We ran DFT (r2SCAN) on an O atom (bonded to 2 In and 1 Ga; to 2 In and 2 Ga without the defect; 3.82 Å from the defect) at an O vacancy (charge +2; the missing O was bonded to 1 In, 2 Ga and 1 Zn; nearest metals Ga at 2.1 Å, Ga at 2.2 Å, In at 2.7 Å, Ga at 3.0 Å and Zn at 3.1 Å) in amorphous InGaZnO_x (In/Ga/Zn molar ratio 2/1/1) (remark: not checked against measurements; a learned potential made the glass; includes a lasting rearrangement of the glass; without the cell's charged background, about 0.2 eV higher per unit of positive charge; with the core hole its sign may differ) and found that its O 1s BE shift (initial state only) vs. mean O BE of the defect-free film is -0.32 eV and its initial-state oxygen 1s core-electron binding energy minus that of the same atom without the defect is -0.21 eV.
We ran r2SCAN+rVV10 on Er-substituted m-phase HfO$_2$ (P21/c) with an Er cation fraction of 18.8% and a compensating O-vacancy fraction of 4.69% (fully relaxed, single Hf$_{26}$Er$_6$O$_{61}$ SQS) (remark: not checked against measurements; the polar phase is strongly distorted) and found that its relative energy with respect to the ferroelectric Pca2_1 phase is -3.1 meV per formula unit.
We ran B2GP-PLYP-D3(BJ)//ωB97X-D3(BJ) on the gas-phase dissociative ionization e⁻ + ZrCl3(NMe2) → ZrCl2(NMe2)⁺ + Cl + 2 e⁻ (remark: not checked against measurements) and found that its thermodynamic threshold (T = 0 K) is 11.80 eV.
We ran binary-encounter-Bethe (BEB) theory on Hartree-Fock orbitals with an ωB97M-V threshold on gaseous ZnMeCl (name: chloro(methyl)zinc) (remark: not checked against measurements) and found that its k$_{iz}$ (Maxwellian, T$_e$ = 2 eV) is 1.6e-16 m³/s, its k$_{iz}$ (Maxwellian, T$_e$ = 3 eV) is 1.5e-15 m³/s, its k$_{iz}$ (Maxwellian, T$_e$ = 5 eV) is 1.1e-14 m³/s and its k$_{iz}$ (Maxwellian, T$_e$ = 10 eV) is 6e-14 m³/s.